1. Ir_4/ML-WS2 (ML = monolayer), best structure from the search, no reaction with the substrate: HSE06+D3(BJ)//r2SCAN+rVV10 (remark: the same calculation in r2SCAN+rVV10 missed its lab check; rests on an intact structure that is metastable against reacting with the surface) dissociation energy into adsorbed 2-atom and 2-atom clusters 3.71 eV